Relaxed structures from a DFT study of these cases:
- an O vacancy with added NH near the interface of amorphous HfO2 on amorphous Al2O3
- an O vacancy near the interface of amorphous HfO2 on amorphous Al2O3

They can include metastable forms and reference structures, such as a clean host or a free molecule. Learned potentials proposed many of the starting structures, and made any amorphous part.

A periodic cell (Al52HHf40NO157, charge +6), relaxed in HSE06:
251
Lattice="11 0 0 0 11 0 0 0 23.3476" pbc="T T T"
Al 3.334 7.082 0.037
O 0.786 4.438 0.126
Hf 0.105 6.48 0.156
Hf 4.701 2.209 0.431
Hf 1.212 9.386 0.36
O 9.713 3.053 0.507
O 7.164 7.269 0.543
O 2.455 0.053 0.612
O 3.786 5.369 0.552
Hf 8.215 1.821 0.796
Hf 4.541 9.924 0.986
O 10.184 8.184 1.13
Hf 8.172 8.889 1.065
O 1.814 7.505 1.206
O 7.549 4.991 1.425
O 4.456 7.725 1.364
O 8.603 10.959 1.459
O 0.96 1.8 1.659
Hf 5.467 5.699 1.707
O 6.373 9.763 1.696
O 4.472 1.066 2.035
O 5.135 3.67 1.957
O 10.366 5.705 2.045
Hf 0.15 3.653 2.052
O 1.007 9.65 2.416
Hf 2.308 0.538 2.737
O 7.182 1.796 2.751
O 3.574 9.824 2.793
O 1.804 4.181 2.876
Hf 8.52 5.255 3.126
Hf 3.074 7.871 3.054
Hf 10.879 7.908 3.078
O 8.445 8.959 3.107
Hf 7.414 10.817 3.234
O 9.596 3.481 3.444
O 6.725 6.417 3.425
O 4.154 6.209 3.455
Hf 5.2 2.472 3.623
O 1.479 6.847 3.614
O 3.396 1.682 4.116
O 9.442 6.865 4.196
O 8.932 0.482 4.408
O 1.167 0.725 4.382
O 7.24 4.139 4.383
Hf 2.559 5.025 4.427
O 4.496 4.071 4.556
Hf 7.411 7.989 4.632
O 6.229 9.769 4.557
Hf 8.388 2.471 4.854
O 10.902 8.894 4.874
O 6.402 1.684 5.245
Hf 5.725 5.554 5.245
O 3.13 8.268 5.23
Hf 10.685 10.861 5.319
O 1.744 3.485 5.547
O 5.683 7.571 5.682
O 1.298 5.961 5.875
O 8.535 8.985 5.929
Hf 2.481 1.569 5.998
O 10.249 1.906 5.997
O 7.874 6.382 5.985
Hf 4.714 9.348 5.97
O 4.092 0.25 6.215
Hf 10.064 7.42 6.211
O 3.857 5.666 6.424
O 4.125 2.714 6.804
O 8.29 3.179 6.782
O 1.327 10.979 6.779
O 10.114 5.462 6.853
Hf 2.526 7.211 6.919
Hf 0.78 4.282 7.1
O 6.179 4.909 7.144
Hf 5.646 1.343 7.155
O 9.902 10.595 7.328
Hf 8.197 5.067 7.444
O 0.729 8.162 7.353
O 5.917 10.111 7.584
Hf 7.994 9.764 7.714
O 7.724 0.831 7.767
Hf 9.531 1.699 7.794
O 3.654 8.724 7.843
O 1.605 2.467 7.897
Hf 4.482 4.292 7.981
O 9.065 7.867 7.99
O 1.966 5.405 8.319
Hf 0.612 9.968 8.354
O 10.163 3.527 8.558
O 5.894 2.812 8.691
O 4.07 1.029 8.882
Hf 4.292 10.059 9.324
O 10.724 0.832 9.412
O 8.623 5.642 9.366
O 4.385 5.877 9.504
O 2.108 10.578 9.615
Hf 2.144 1.749 9.713
O 3.547 3.461 9.736
O 8.562 9.678 9.671
Hf 9.438 7.592 9.929
O 5.826 8.635 9.968
O 0.169 8.699 10.001
Hf 9.886 4.3 10.324
Hf 2.51 5.244 10.262
O 5.839 0.154 10.42
Hf 5.227 2.056 10.453
O 1.071 3.801 10.532
O 2.403 7.232 10.552
O 7.621 3.494 10.657
Hf 4.54 7.39 10.822
O 10.535 6.113 10.992
O 3.654 9.245 11.135
Hf 7.191 9.805 11.131
N 7.032 4.407 11.208
O 3.536 1.546 11.341
Hf 10.172 0.672 11.38
O 5.787 4.16 11.385
O 8.266 7.901 11.465
Hf 1.586 8.932 11.485
O 8.168 0.538 11.749
O 1.124 1.42 11.676
O 10.01 2.816 11.667
Al 0.784 3.169 12.203
O 3.509 5.681 12.242
O 5.921 6.802 12.216
O 10.886 10.01 12.222
Al 2.669 1.214 12.839
Al 10.723 6.218 12.767
O 6.266 2.096 12.921
Al 5.19 5.371 12.882
O 1.087 7.394 12.924
Al 7.464 7.387 12.976
O 0.55 4.719 13.098
O 6.975 9.19 13.057
H 6.341 3.033 13.174
O 2.071 10.386 13.193
O 8.963 6.086 13.341
Al 8.018 1.394 13.356
O 2.13 2.893 13.377
O 9.857 0.871 13.593
Al 2.603 6.609 13.639
O 4.107 0.649 13.819
O 6.547 4.609 13.855
O 3.54 8.112 13.947
Al 0.294 10.661 13.943
O 8.648 2.913 14.143
Al 8.3 4.624 14.201
Al 3.507 9.958 14.27
O 4.554 5.826 14.522
O 7.069 0.471 14.583
Al 5.479 1.337 14.674
Al 1.511 3.99 14.728
Al 6.872 9.725 14.725
O 6.828 7.297 14.757
O 0.846 1.141 14.935
Al 10.21 2.121 14.935
Al 4.941 7.587 15.045
O 2.04 5.724 15.083
O 5.166 9.466 15.21
O 10.737 9.622 15.232
O 10.803 3.792 15.372
Al 5.537 4.643 15.373
O 5.25 2.938 15.46
O 8.193 9.175 15.738
O 2.905 10.565 15.812
O 8.375 5.188 15.885
O 2.371 3.072 16.016
Al 8.197 7.357 16.016
Al 2.19 1.205 16.088
O 9.981 7.04 16.142
O 9.55 1.207 16.283
Al 9.312 10.4 16.418
Al 10.228 5.15 16.483
Al 0.06 8.427 16.51
O 5.205 0.775 16.573
O 4.441 7.386 16.707
Al 2.223 6.168 16.847
Al 4.34 10.229 16.933
O 5.938 4.937 17.044
O 1.645 7.863 17.13
Al 5.498 2.384 17.173
O 7.226 2.804 17.432
O 0.697 5.458 17.381
Al 7.688 4.621 17.482
Al 8.521 1.639 17.625
O 7.416 7.16 17.592
O 10.36 9.655 17.648
O 8.042 10.96 17.708
O 2.6 1.437 17.768
Al 2.586 3.282 17.793
O 9.547 4.322 17.947
O 3.232 5.116 17.865
Al 5.687 7.672 17.902
O 5.644 9.443 17.988
O 3.076 9.999 18.237
O 4.438 3.095 18.43
Al 4.912 4.978 18.529
Al 2.185 8.595 18.675
Al 7.026 10.139 18.838
O 1.206 3.47 18.931
Al 0.213 4.982 19.073
O 9.159 2.034 19.181
O 7.667 5.091 19.205
O 5.378 6.593 19.246
Al 10.74 10.325 19.245
Al 2.719 0.422 19.298
Al 8.063 6.893 19.379
O 0.896 0.58 19.542
O 9.784 6.819 19.539
O 7.642 8.713 19.643
O 0.74 8.94 19.644
Al 8.864 3.795 19.663
O 1.181 6.204 19.957
O 3.103 7.862 19.961
O 6.737 0.387 20.125
Al 1.036 2.245 20.199
O 2.784 1.93 20.299
O 5.369 4.395 20.267
Al 3.999 3.152 20.415
Al 0.08 7.518 20.437
O 9.474 10.731 20.374
O 10.343 4.176 20.547
Al 8.305 1.246 20.569
O 3.811 10.581 20.578
Al 2.732 6.26 20.801
O 7.893 3.017 20.946
Al 5.723 6.034 21.021
O 3.018 4.478 21.135
O 7.346 6.847 21.198
Al 4.003 8.832 21.178
Al 5.311 0.244 21.281
O 5.099 2.196 21.439
Al 7.267 8.611 21.362
O 5.691 9.312 21.596
Al 6.404 3.429 21.68
O 4.343 6.917 21.755
O 0.501 2.334 21.905
O 0.16 8.047 22.147
Al 9.624 10.595 22.117
O 8.565 0.975 22.328
Al 10.422 3.794 22.332
O 1.977 6.275 22.442
O 8.494 9.268 22.436
O 6.302 5.027 22.475
O 9.501 5.495 22.689
O 3.148 8.895 22.824
Al 2.543 4.48 22.902
O 0.16 10.889 22.887
O 5.148 0.336 23.046
Al 7.79 5.806 23.095
O 2.833 2.711 23.241
Al 1.36 1.438 23.267
O 6.638 2.638 23.325

A periodic cell (Al52HHf40NO157, charge +6), relaxed in HSE06:
251
Lattice="11 0 0 0 11 0 0 0 23.3476" pbc="T T T"
Al 3.332 7.089 0.043
O 0.782 4.442 0.127
Hf 0.1 6.486 0.159
Hf 4.698 2.208 0.433
Hf 1.211 9.395 0.363
O 9.706 3.059 0.511
O 7.161 7.266 0.541
O 2.455 0.062 0.61
O 3.782 5.376 0.555
Hf 8.21 1.824 0.798
Hf 4.539 9.929 0.994
O 10.178 8.189 1.124
Hf 8.167 8.888 1.061
O 1.804 7.514 1.207
O 7.545 4.986 1.435
O 4.45 7.732 1.369
O 8.6 10.959 1.451
O 0.958 1.807 1.659
Hf 5.458 5.7 1.724
O 6.372 9.763 1.697
O 4.476 1.063 2.035
O 5.131 3.67 1.957
O 10.361 5.707 2.043
Hf 0.148 3.659 2.055
O 0.999 9.664 2.41
Hf 2.317 0.552 2.737
O 7.186 1.794 2.747
O 3.567 9.83 2.799
O 1.804 4.186 2.876
Hf 8.518 5.253 3.137
Hf 3.071 7.875 3.066
Hf 10.879 7.915 3.069
O 8.448 8.959 3.1
Hf 7.418 10.816 3.234
O 9.599 3.483 3.449
O 6.72 6.412 3.426
O 4.149 6.211 3.451
Hf 5.216 2.481 3.632
O 1.475 6.853 3.612
O 3.411 1.694 4.114
O 9.447 6.871 4.188
O 8.944 0.478 4.4
O 1.185 0.735 4.383
O 7.233 4.121 4.374
Hf 2.571 5.024 4.424
O 4.509 4.08 4.559
Hf 7.415 7.983 4.622
O 6.234 9.763 4.551
Hf 8.393 2.464 4.854
O 10.917 8.901 4.864
O 6.415 1.671 5.246
O 3.142 8.259 5.232
Hf 5.741 5.555 5.276
Hf 10.701 10.867 5.31
O 1.761 3.484 5.546
O 5.695 7.573 5.692
O 1.326 5.962 5.873
O 7.859 6.346 5.948
O 8.55 8.969 5.911
Hf 2.504 1.573 6.001
O 10.261 1.903 5.992
Hf 4.721 9.35 5.969
O 4.109 0.252 6.207
Hf 10.098 7.425 6.198
O 3.88 5.657 6.452
O 4.153 2.715 6.808
O 8.296 3.169 6.779
O 10.127 5.452 6.799
O 1.345 10.987 6.777
Hf 2.549 7.2 6.935
Hf 0.793 4.282 7.094
Hf 5.662 1.334 7.171
O 6.205 4.901 7.169
O 0.748 8.162 7.345
O 9.918 10.585 7.309
Hf 8.226 5.062 7.425
O 5.931 10.106 7.577
Hf 8.008 9.753 7.689
O 7.741 0.819 7.757
Hf 9.543 1.692 7.788
O 3.66 8.732 7.842
O 1.632 2.474 7.901
Hf 4.518 4.271 8.008
O 9.087 7.852 7.959
O 1.939 5.425 8.331
Hf 0.631 9.972 8.346
O 10.177 3.529 8.541
O 5.92 2.792 8.713
O 4.076 1.021 8.873
O 8.675 5.659 9.33
Hf 4.302 10.062 9.326
O 10.724 0.812 9.393
O 4.377 5.889 9.493
O 8.57 9.639 9.637
O 2.119 10.569 9.628
Hf 2.202 1.753 9.707
O 3.566 3.469 9.755
Hf 9.456 7.589 9.907
O 5.828 8.62 9.953
O 0.182 8.704 9.993
Hf 9.906 4.305 10.31
Hf 2.513 5.251 10.258
O 5.864 0.138 10.396
Hf 5.299 2.057 10.514
O 1.08 3.81 10.532
O 7.67 3.62 10.63
O 2.41 7.24 10.557
Hf 4.543 7.394 10.822
O 10.543 6.116 10.995
O 3.671 9.249 11.148
Hf 7.209 9.78 11.1
N 7.054 4.518 11.18
O 5.811 4.253 11.328
Hf 10.204 0.665 11.36
O 3.581 1.543 11.353
O 8.268 7.875 11.44
Hf 1.598 8.938 11.477
O 10.02 2.799 11.642
O 8.216 0.48 11.702
O 1.157 1.422 11.657
Al 0.789 3.164 12.191
O 5.907 6.83 12.242
O 10.907 10.007 12.223
O 3.505 5.686 12.251
O 6.381 2.103 12.531
Al 2.686 1.224 12.837
Al 10.72 6.214 12.767
Al 5.185 5.384 12.887
O 1.087 7.391 12.928
H 6.296 2.963 12.968
Al 7.476 7.386 12.965
O 7.015 9.193 13.04
O 0.535 4.707 13.098
O 2.084 10.403 13.2
Al 7.991 1.412 13.261
O 8.948 6.079 13.338
O 2.123 2.89 13.381
O 9.843 0.869 13.575
Al 2.6 6.614 13.646
O 4.115 0.68 13.847
O 6.505 4.567 13.846
Al 0.286 10.664 13.939
O 3.539 8.119 13.965
O 8.62 2.906 14.104
Al 8.264 4.613 14.185
Al 3.504 9.964 14.272
O 7.001 0.53 14.514
O 4.549 5.827 14.54
Al 1.485 3.985 14.722
O 6.829 7.301 14.749
Al 6.881 9.761 14.682
O 0.821 1.137 14.942
Al 5.396 1.219 14.895
Al 10.173 2.118 14.909
Al 4.955 7.596 15.04
O 2.02 5.719 15.081
O 5.18 9.508 15.19
O 10.729 9.623 15.231
O 10.776 3.784 15.364
Al 5.509 4.605 15.368
O 5.248 2.89 15.493
O 8.174 9.208 15.726
O 2.918 10.578 15.822
O 8.348 5.165 15.875
O 2.347 3.072 16.02
Al 8.179 7.382 16.008
Al 2.154 1.204 16.099
O 9.953 7.042 16.134
O 9.523 1.216 16.271
Al 9.308 10.411 16.418
Al 10.192 5.136 16.473
Al 0.042 8.424 16.506
O 5.197 0.758 16.68
O 4.455 7.45 16.704
Al 2.175 6.156 16.842
O 5.907 4.914 17.044
Al 4.314 10.187 16.974
O 1.626 7.856 17.13
Al 5.492 2.402 17.238
O 0.656 5.455 17.377
O 7.215 2.803 17.473
Al 7.666 4.627 17.483
Al 8.525 1.648 17.635
O 7.41 7.157 17.585
O 10.349 9.656 17.646
O 8.039 10.969 17.711
O 2.575 1.439 17.775
Al 2.557 3.285 17.797
O 9.516 4.311 17.94
O 3.209 5.128 17.851
Al 5.691 7.681 17.911
O 5.637 9.447 18.02
O 3.04 9.992 18.25
O 4.4 3.106 18.451
Al 4.882 4.99 18.533
Al 2.159 8.58 18.684
Al 7.029 10.146 18.847
O 1.181 3.481 18.934
Al 0.184 4.998 19.08
O 9.173 2.031 19.19
O 7.651 5.096 19.205
O 5.361 6.598 19.242
Al 10.723 10.323 19.248
Al 2.697 0.424 19.309
Al 8.063 6.89 19.38
O 0.877 0.58 19.547
O 9.788 6.79 19.526
O 7.659 8.715 19.634
O 0.715 8.934 19.643
Al 8.848 3.794 19.66
O 1.179 6.207 19.953
O 3.09 7.867 19.969
O 6.732 0.395 20.125
Al 1.01 2.251 20.2
O 2.76 1.935 20.305
O 5.349 4.402 20.269
Al 3.976 3.156 20.426
Al 0.068 7.512 20.441
O 9.46 10.728 20.377
Al 8.301 1.248 20.572
O 10.323 4.18 20.55
O 3.801 10.588 20.578
Al 2.724 6.266 20.81
O 7.87 3.011 20.929
Al 5.72 6.037 21.021
O 3.002 4.483 21.141
O 7.339 6.855 21.181
Al 3.997 8.837 21.178
Al 5.304 0.246 21.28
O 5.085 2.197 21.438
Al 7.266 8.615 21.352
O 5.689 9.316 21.573
Al 6.391 3.43 21.677
O 4.339 6.92 21.756
O 0.489 2.341 21.908
O 0.146 8.045 22.143
Al 9.618 10.598 22.121
O 8.567 0.985 22.328
Al 10.415 3.8 22.337
O 1.972 6.284 22.447
O 8.486 9.273 22.433
O 6.308 5.028 22.468
O 9.495 5.497 22.691
O 3.148 8.901 22.826
Al 2.538 4.486 22.91
O 0.158 10.893 22.881
O 5.147 0.334 23.044
Al 7.787 5.795 23.115
O 2.83 2.716 23.243
Al 1.356 1.445 23.267
O 6.633 2.638 23.32

A periodic cell (Al52HHf40NO157, charge +5, net moment 1 μB), relaxed in HSE06:
251
Lattice="11 0 0 0 11 0 0 0 23.3476" pbc="T T T"
Al 3.329 7.09 0.037
O 0.787 4.438 0.125
Hf 0.104 6.481 0.162
Hf 4.701 2.208 0.427
Hf 1.208 9.388 0.354
O 9.707 3.055 0.501
O 3.782 5.376 0.546
O 7.159 7.275 0.531
O 2.447 0.056 0.608
Hf 8.208 1.822 0.793
Hf 4.535 9.931 0.994
O 10.177 8.18 1.133
Hf 8.168 8.896 1.07
O 1.815 7.512 1.204
O 7.553 4.997 1.409
O 4.455 7.731 1.359
O 8.604 10.96 1.45
O 0.952 1.804 1.653
Hf 5.477 5.702 1.676
O 6.369 9.767 1.7
O 5.134 3.674 1.942
O 4.455 1.066 2.03
O 10.361 5.694 2.031
Hf 0.142 3.657 2.059
O 0.99 9.665 2.405
Hf 2.27 0.534 2.745
O 7.156 1.792 2.716
O 3.558 9.826 2.792
O 1.781 4.186 2.9
Hf 8.518 5.266 3.116
Hf 3.077 7.87 3.062
Hf 10.872 7.933 3.09
O 8.457 8.97 3.107
Hf 7.414 10.832 3.24
O 9.585 3.489 3.447
O 6.733 6.444 3.395
O 4.158 6.212 3.451
Hf 5.162 2.466 3.611
O 1.474 6.852 3.613
O 3.344 1.698 4.1
O 9.454 6.861 4.188
O 8.922 0.513 4.41
O 1.121 0.727 4.387
O 7.226 4.165 4.362
O 4.45 4.066 4.525
Hf 2.508 5.051 4.465
Hf 7.429 8.006 4.647
O 6.239 9.787 4.561
Hf 8.375 2.494 4.872
O 10.909 8.905 4.875
Hf 5.675 5.573 5.147
O 6.382 1.703 5.21
O 3.115 8.275 5.224
Hf 10.65 10.863 5.361
O 1.684 3.525 5.584
O 5.68 7.579 5.645
O 1.21 6.011 5.904
O 8.559 9.019 5.919
Hf 2.432 1.582 6
O 10.222 1.924 6.041
O 7.919 6.438 5.995
Hf 4.703 9.356 5.972
O 4.052 0.249 6.165
Hf 10.088 7.397 6.231
O 3.797 5.693 6.333
O 4.063 2.717 6.759
O 8.274 3.217 6.77
O 1.297 10.993 6.795
Hf 2.502 7.244 6.936
O 6.133 4.959 7.037
O 10.089 5.469 6.984
Hf 5.605 1.344 7.125
Hf 0.751 4.297 7.174
Hf 8.125 5.099 7.442
O 0.729 8.203 7.369
O 9.879 10.622 7.351
O 5.906 10.12 7.558
O 7.695 0.846 7.742
Hf 7.988 9.776 7.713
Hf 9.484 1.732 7.844
O 3.663 8.738 7.834
O 1.544 2.479 7.923
Hf 4.46 4.322 7.901
O 9.088 7.894 7.984
O 2.03 5.396 8.293
Hf 0.587 10.011 8.404
O 5.896 2.852 8.537
O 9.987 3.539 8.748
O 4.099 1.039 8.837
Hf 4.306 10.086 9.341
O 10.65 0.799 9.438
O 8.358 5.724 9.362
O 4.417 5.91 9.447
O 2.109 10.595 9.631
O 3.66 3.477 9.663
O 8.529 9.658 9.662
Hf 2.208 1.828 9.754
Hf 9.408 7.591 9.93
O 0.158 8.666 10.011
O 5.836 8.659 9.967
Hf 2.579 5.228 10.256
O 5.87 0.198 10.39
Hf 5.321 2.156 10.367
Hf 9.357 4.28 10.442
O 1.325 3.69 10.54
O 2.417 7.226 10.537
O 7.5 3.056 10.599
Hf 4.57 7.384 10.807
O 10.373 5.988 10.976
O 3.669 9.241 11.133
Hf 7.191 9.841 11.148
O 3.63 1.607 11.33
Hf 10.204 0.717 11.419
O 5.822 4.139 11.441
N 7.179 4.082 11.375
O 8.311 7.95 11.514
Hf 1.598 8.934 11.476
O 1.179 1.401 11.676
O 10.085 2.858 11.708
O 8.201 0.51 11.808
Al 0.839 3.199 12.165
O 3.553 5.678 12.203
O 5.964 6.776 12.193
O 10.916 10.029 12.22
Al 10.722 6.183 12.722
Al 2.734 1.226 12.809
Al 5.253 5.31 12.831
O 1.082 7.375 12.874
Al 7.464 7.397 12.979
O 6.31 2.067 13.059
O 0.645 4.747 13.084
O 6.916 9.189 13.06
H 6.384 3.021 13.221
O 2.098 10.386 13.195
Al 8.041 1.368 13.417
O 2.153 2.874 13.39
O 8.979 6.067 13.354
O 9.884 0.866 13.627
Al 2.611 6.583 13.598
O 4.143 0.631 13.824
O 6.569 4.608 13.912
O 3.537 8.1 13.935
Al 0.331 10.666 13.946
O 8.677 2.898 14.19
Al 8.311 4.605 14.206
Al 3.521 9.952 14.27
O 4.562 5.806 14.477
O 7.103 0.426 14.648
Al 5.519 1.337 14.669
Al 1.54 3.997 14.71
Al 6.87 9.684 14.743
O 6.832 7.306 14.761
Al 10.244 2.122 14.95
O 0.861 1.137 14.964
Al 4.931 7.557 15.023
O 2.068 5.733 15.081
O 5.159 9.436 15.237
O 10.758 9.62 15.228
O 10.832 3.807 15.361
Al 5.517 4.63 15.37
O 5.23 2.924 15.488
O 8.216 9.15 15.738
O 2.92 10.569 15.813
O 8.403 5.198 15.892
O 2.387 3.083 16.02
Al 8.216 7.333 16.011
Al 2.217 1.214 16.084
O 10.003 7.038 16.153
O 9.574 1.204 16.3
Al 9.324 10.395 16.403
Al 10.259 5.157 16.476
Al 0.076 8.428 16.504
O 5.227 0.76 16.607
O 4.428 7.333 16.692
Al 2.262 6.178 16.838
Al 4.348 10.225 16.929
O 5.945 4.934 17.041
O 1.659 7.867 17.134
Al 5.505 2.373 17.184
O 7.237 2.804 17.433
O 0.73 5.46 17.378
Al 7.7 4.621 17.47
Al 8.523 1.626 17.62
O 7.419 7.152 17.587
O 10.37 9.654 17.644
O 8.047 10.947 17.704
O 2.614 1.444 17.77
Al 2.592 3.29 17.79
O 3.245 5.112 17.879
Al 5.682 7.646 17.879
O 9.576 4.333 17.953
O 5.641 9.414 17.986
O 3.081 9.999 18.238
O 4.45 3.092 18.446
Al 4.927 4.968 18.53
Al 2.185 8.6 18.676
Al 7.021 10.126 18.826
O 1.214 3.469 18.934
Al 0.22 4.978 19.061
O 9.16 2.031 19.177
O 7.675 5.087 19.195
O 5.384 6.588 19.244
Al 10.741 10.325 19.239
Al 2.724 0.426 19.292
Al 8.061 6.893 19.37
O 0.899 0.58 19.537
O 9.779 6.83 19.545
O 7.646 8.71 19.644
O 0.742 8.942 19.649
Al 8.872 3.793 19.655
O 1.175 6.201 19.96
O 3.103 7.861 19.959
O 6.735 0.381 20.113
Al 1.037 2.243 20.198
O 2.784 1.927 20.306
O 5.377 4.396 20.276
Al 4.001 3.149 20.409
Al 0.079 7.52 20.439
O 9.477 10.732 20.372
O 10.347 4.172 20.546
Al 8.301 1.245 20.561
O 3.813 10.581 20.577
Al 2.729 6.26 20.797
O 7.891 3.019 20.938
Al 5.72 6.037 21.021
O 3.023 4.479 21.133
O 7.346 6.842 21.198
Al 4.004 8.833 21.175
Al 5.314 0.241 21.278
O 5.102 2.192 21.432
Al 7.27 8.608 21.36
O 5.694 9.31 21.588
Al 6.403 3.433 21.675
O 4.342 6.921 21.753
O 0.502 2.334 21.904
Al 9.618 10.597 22.114
O 0.161 8.05 22.15
O 8.554 0.974 22.321
Al 10.423 3.795 22.331
O 1.976 6.277 22.439
O 8.494 9.267 22.436
O 6.295 5.032 22.482
O 9.504 5.501 22.68
O 3.146 8.899 22.82
Al 2.542 4.482 22.898
O 0.153 10.891 22.883
O 5.147 0.333 23.044
Al 7.792 5.816 23.081
O 2.833 2.714 23.238
Al 1.359 1.44 23.266
O 6.635 2.64 23.314
